According to r2SCAN, ZrNi₂Si₂ [P4/nmm] has a mean Bader charge (Zr) of 1.71 e, a mean Bader charge (Ni) of -1.05 e and a mean Bader charge (Si) of 0.20 e.
At the r2SCAN level, BaNiCrS₃ [Cmcm] shows a mean Bader charge (Ba) of 1.45 e, a mean Bader charge (Ni) of 0.52 e, a mean Bader charge (Cr) of 1.35 e and a mean Bader charge (S) of -1.11 e.
At the r2SCAN+rVV10 level, Ba₆Pt₂NBr₃ [C2/m] shows a mean Bader charge (Ba) of 1.28 e, a mean Bader charge (Pt) of -1.62 e, a mean Bader charge (N) of -1.85 e and a mean Bader charge (Br) of -0.86 e.
According to r2SCAN+rVV10, elpasolite cesium sodium scandium chloride has a mean Bader charge (Cs) of 0.88 e, a mean Bader charge (Na) of 0.88 e, a mean Bader charge (Sc) of 2.02 e and a mean Bader charge (Cl) of -0.78 e.
According to r2SCAN, Cu₂Ag₂AuZn₂ [C2/m] has a mean Bader charge (Cu) of 0.05 e, a mean Bader charge (Ag) of -0.13 e, a mean Bader charge (Au) of -0.67 e and a mean Bader charge (Zn) of 0.41 e.
According to r2SCAN+rVV10, NpO₂(SeO₃) [P2₁/m] has a mean Bader charge (Np) of 2.92 e, a mean Bader charge (Se) of 2.16 e and a mean Bader charge (O) of -1.02 e.
At the r2SCAN+U level, RbBiCu₂F₈ [I422] shows a mean Bader charge (Rb) of 0.91 e, a mean Bader charge (Bi) of 2.32 e, a mean Bader charge (Cu) of 1.40 e and a mean Bader charge (F) of -0.76 e.
At the r2SCAN level, MgZrZn17 [R3m] shows a mean Bader charge (Mg) of 1.59 e, a mean Bader charge (Zr) of 1.42 e and a mean Bader charge (Zn) of -0.18 e.
At the r2SCAN level, NiMnSe₃ [R3̄] shows a mean Bader charge (Ni) of 0.63 e, a mean Bader charge (Mn) of 1.14 e and a mean Bader charge (Se) of -0.59 e.
At the r2SCAN level, PrCo₂As₂ [I4/mmm] shows a mean Bader charge (Pr) of 1.56 e, a mean Bader charge (Co) of -0.01 e and a mean Bader charge (As) of -0.77 e.
At the r2SCAN level, La₂Ni₂ZnGa₃ [Cmmm] shows a mean Bader charge (La) of 1.48 e, a mean Bader charge (Ni) of -0.64 e, a mean Bader charge (Zn) of -0.09 e and a mean Bader charge (Ga) of -0.53 e.
At the r2SCAN level, YPtGa₂Al₄ [P4/mmm] shows a mean Bader charge (Y) of 1.66 e, a mean Bader charge (Pt) of -4.49 e, a mean Bader charge (Ga) of -2.03 e and a mean Bader charge (Al) of 1.72 e.